Calculations on TiTaNbRu3 (P4mm) with GGA-PBEsol yield a DOS within ~0.2 eV of EF of 0.793 states/eV per atom, a G_VRH of 92.33 GPa, a VRH Young's modulus of 246.0 GPa, a c11 of 408.1 GPa, a c12 of 146.2 GPa and a c13 of 187.7 GPa.